Task: estimate the r2SCAN result for LaPdAuSn2 (P2_1/m).
Answer: permittivity at 633 nm (ε1) -2.9 and permittivity at 633 nm (ε2) 18

Q: What does r2SCAN give for FeNiRh4Al2 (P4/mmm)?
A: The electrons per atom (filled shells, Al 3p) is 2.2 and the band centre from the Fermi level (filled shells, Al 3p) is -4.16 eV.

Q: What does r2SCAN give for RhPtGa4 (P4/mmm)?
A: The absorption of a small sphere in water (400 to 700 nm) is 28 μm²/μm³ and the absorption of a small sphere in water (700 to 1350 nm) is 2.0 μm²/μm³.

Task: estimate the r2SCAN+rVV10 result for C8H18N2NiO6 (P2_1).
Answer: other spins edge below the valence band top 0.22 eV and other spins edge above the conduction band bottom 0.95 eV